[GGA-PBE] GaLiMg6O8 in P4/mmm, +2% [110] uniaxial strain, lateral dimensions fixed: electron effective mass = 0.42 mₑ
[GFN1-xTB (tight binding)] HfTi3O8 in C2/m (remark: doubtful): electron effective mass = 1.30 mₑ
[GGA-PBE] O6PbSc2Zr in R32 (remark: doubtful): electron effective mass = 0.80 mₑ
[GGA-PBE] AlGa2O6Sc in R-3, R-3 ordering, 100% unlike pairs: electron effective mass = 0.36 mₑ
[GGA-PBEsol] NbO5V in Pm, (001) biaxial strain, ε = +0.8% (remark: doubtful): electron effective mass = 1.00 mₑ
[GGA-PBEsol] GeHfO4 in Cmmm: electron effective mass = 0.34 mₑ
[r2SCAN+rVV10] Mo3S3Te5W in Cm, strained +3.6% in shear between [010] and [001]: electron effective mass = 0.62 mₑ
[vdW-DF-cx] GeMgO2 in Cmc21: electron effective mass = 0.42 mₑ